{"compound": "amorphous indium zinc oxide with an atomic In:Zn ratio of 1:1", "system": "O atom (bonded to 3 In and 1 Zn at 1.95 to 2.28 Å), no defects, quench #1", "method": "r2SCAN", "remark": "such values missed their lab check; a learned potential made the glass", "quadrupole coupling C_Q of ¹⁷O [MHz]": 2.07, "field-gradient asymmetry η": 0.48}